DFT results

Task: estimate the r2SCAN meta-GGA result for NiO₂ (space group Pnnm).
Answer: net magnetic moment 0.0 μB/atom

Task: estimate the r2SCAN+rVV10 result for Na2AuAs (space group Cmcm).
Answer: net magnetic moment 0.0 μB/atom

Task: estimate the r2SCAN meta-GGA result for WAlLa₂N₅ (space group P2₁/c).
Answer: net magnetic moment 0.0 μB/atom

Task: estimate the HSE06 hybrid DFT result for Cu₂Eu₃Se₄ (space group P-1) (remark: the magnetic order is undecided).
Answer: net magnetic moment 1.5 μB/atom

Q: What does r2SCAN+rVV10 give for BiPb₂TlO₄ (space group P4mm)?
A: The net magnetic moment is 0.0 μB/atom.

Task: estimate the r2SCAN+rVV10 result for SnBe₂Ag₂S₅ (space group Cc).
Answer: net magnetic moment 0.0 μB/atom

Task: estimate the r2SCAN meta-GGA result for IrOsTa (space group I4₁/amd).
Answer: net magnetic moment 0.0 μB/atom

Task: estimate the DFT (PBEsol) result for Ti₂CrMg₃N₆ (space group P2/c).
Answer: net magnetic moment 0.0 μB/atom

Task: estimate the r2SCAN meta-GGA result for NaTbO2 (space group R-3m) (remark: 4f moments left out).
Answer: net magnetic moment 0.0 μB/atom

Task: estimate the r2SCAN meta-GGA result for InFe₃ (space group Pm-3m).
Answer: net magnetic moment 1.9 μB/atom

Q: What does r2SCAN meta-GGA give for Sr4Be4Si19 (space group I-43m)?
A: The net magnetic moment is 0.0 μB/atom.

Q: What does r2SCAN+U give for HfNi₂O₅ (space group Cmcm)?
A: The net magnetic moment is 0.2 μB/atom.

Task: estimate the r2SCAN meta-GGA result for Sn₂Ru₃Mn₃Ge (space group P-62m).
Answer: net magnetic moment 1.4 μB/atom

Task: estimate the r2SCAN meta-GGA result for HgTiNa (space group Pbcm).
Answer: net magnetic moment 0.0 μB/atom

Q: What does r2SCAN meta-GGA give for HfYGe₂N₅ (space group C2/m)?
A: The net magnetic moment is 0.0 μB/atom.

Q: What does r2SCAN+rVV10 give for HfO₅C₂ (space group C2/c)?
A: The net magnetic moment is 0.0 μB/atom.

Q: What does r2SCAN+rVV10 give for BeZnSe₂ (space group Pca2₁)?
A: The net magnetic moment is 0.0 μB/atom.

Task: estimate the r2SCAN meta-GGA result for RuBa₂O₆ (space group P-3m1).
Answer: net magnetic moment 0.0 μB/atom

Q: What does r2SCAN+rVV10 give for Mo₄MnCoNiB₇N₇SeS₇Cl₆ (space group P3) (remark: the magnetic order is undecided)?
A: The net magnetic moment is 0.0 μB/atom.

Task: estimate the r2SCAN+rVV10 result for MnCuLaCaO₆ (space group Pc).
Answer: net magnetic moment 0.0 μB/atom

Q: What does r2SCAN+rVV10 give for BiRu2O5 (space group P21/m)?
A: The net magnetic moment is 0.0 μB/atom.

Q: What does r2SCAN meta-GGA give for Ba2Sr2BeO5 (space group C2/m)?
A: The net magnetic moment is 0.0 μB/atom.

Q: What does r2SCAN meta-GGA give for Zn₂PtSc (space group Pmmn)?
A: The net magnetic moment is 0.0 μB/atom.

Q: What does r2SCAN+rVV10 give for Sc₃BSe₆ (space group P6₃/m)?
A: The net magnetic moment is 0.0 μB/atom.

Q: What does r2SCAN meta-GGA give for Co2SiB (space group P21)?
A: The net magnetic moment is 0.3 μB/atom.

Task: estimate the r2SCAN meta-GGA result for Ni₁₀Co₁₂VB₆ (space group Fm-3m) (remark: the magnetic order is undecided).
Answer: net magnetic moment 0.6 μB/atom

Q: What does r2SCAN meta-GGA give for ZrTi2Fe (space group Cmcm)?
A: The net magnetic moment is 0.0 μB/atom.

Task: estimate the r2SCAN meta-GGA result for Ca4Ga5As (space group Pm).
Answer: net magnetic moment 0.0 μB/atom

Task: estimate the r2SCAN+U result for Ni₃SiO₅ (space group P-1) (remark: the magnetic order is undecided).
Answer: net magnetic moment 0.1 μB/atom

Q: What does r2SCAN meta-GGA give for BeMn₃ (space group Pm-3n)?
A: The net magnetic moment is 0.0 μB/atom.

Task: estimate the r2SCAN meta-GGA result for Rh₂Nb₂B₃ (space group Cmcm).
Answer: net magnetic moment 0.0 μB/atom

Task: estimate the r2SCAN meta-GGA result for FeIn4Si5 (space group P3m1).
Answer: net magnetic moment 0.0 μB/atom